Calculated properties

According to DFT (r2SCAN), an O atom (bonded to 1 In, 1 Ga and 2 Zn; 2.87 Å from the defect) at an O vacancy (charge 0; the missing O was bonded to 1 In, 1 Ga and 2 Zn; nearest metals Ga at 1.5 Å, Zn at 1.7 Å, In at 2.3 Å, Zn at 2.6 Å and Zn at 3.3 Å) in amorphous InGaZnO4 (remark: such values missed their lab check; a learned potential made the glass) has a ¹⁷O QCC (C_Q) of 1.18 MHz and a quadrupole asymmetry parameter η of 0.52.